Simulation summary

With DFT-r2SCAN, we obtain for oxygen interstitial (O_i) in amorphous Ga-Zn oxide with Ga:Zn = 2:1 (at a site where it rests at charge 0 as a peroxide ion, with O bonded to Ga at 1.92 Å, Zn at 1.96 Å, and O bonded to Ga at 1.87 Å, Fermi level at the conduction band minimum, against ½O2) (remark: a learned potential made the glass; not checked against measurements, and a related check on crystals missed; a single hole may be bound too weakly; one site in one model; a lower form of another sort isn't counted; the holes would rather be in the valence band) an E_f (q = -1) of -0.49 eV.
With DFT-PBEsol, we obtain for tetragonal (P42/nmc) ZrO2 with Y on 12.5% of the cation sites and compensating vacancies on 3.12% of the O sites, with the dopants clustered on neighbouring sites (stress-free, Zr28Y4O62 cell) a ⟨ε_∞⟩ of 5.40.